DFT results

Crystal, Symmetry, Case, Theory, Result
Hf2MoN3, P-6m2, "O_N (site 3 of 3), 1/24 substitution", HSE06, density of states within about 0.4 eV of the Fermi level 0.387 states/eV per atom
FeNi9Zn2, P4/mmm, "Fe_Zn×, 48-atom supercell", BEEF-vdW, density of states within about 0.4 eV of the Fermi level 0.926 states/eV per atom; spin polarisation near the Fermi level -43.56 %; net spin moment of the cell 29.59 μB; largest spin moment on one atom 2.773 μB
BaAg3Te3, R-3, -, r2SCAN, density of states within about 0.4 eV of the Fermi level 0.595 states/eV per atom
Ta4CoSi, P4/mcc, "V_Si×, 24-atom supercell", r2SCAN-L, density of states within about 0.4 eV of the Fermi level 0.847 states/eV per atom